Calculated properties

Crystal & System & Theory & Remark & Quadrupole coupling eQVzz/h of ²⁷Al [MHz] & Field-gradient asymmetry η & Net spin on the atom (in its Voronoi cell) [electrons] & Net s spin on the atom (in its PAW sphere) [electrons] & Net p spin on the atom (in its PAW sphere) [electrons] & Net d spin on the atom (in its PAW sphere) [electrons] \\
\hline
2H-AlN & complex of a Zn dopant on an Al site and a Ca dopant on an Al site, charge +1, spin 3/2, about Cs symmetry, nucleus: Al with 4 N at 1.86 to 1.90 Å, 1.9 Å from the atom with the most spin, mean of 2 alike, the higher in isotropic coupling's size of 2 such & HSE & a state with opposed spins is lower; the ground state is unsure & 6.18 & 0.68 & -0.005 & -0.003 & -0.006 & 0.003 \\